Computed values

Q: What does GGA-PBEsol give for a neutral Cd_i center in orthorhombic CdZn2O3 (Cmc21) (24-atom cell)?
A: The calculated HOMO-LUMO gap is 0.134 eV.

Q: What does HSE give for a neutral Ge vacancy in beta-Ge3N4 (P63/m) (28-atom cell)?
A: The calculated HOMO-LUMO gap is 1.380 eV, the total spin magnetic moment of the cell is 4 μB and the highest spin moment of any atom is 0.639 μB.

Task: estimate the GGA-PBE result for an As_O center (site 5 of 6) in monoclinic TaNbO5 (P2/m) (5% As).
Answer: calculated HOMO-LUMO gap 0.560 eV

Q: What does rev-vdW-DF2 give for a Sb_Se center (site 1 of 2) in trigonal MoSeS (P-3m1) (25% Sb)?
A: The calculated HOMO-LUMO gap is 0.000 eV.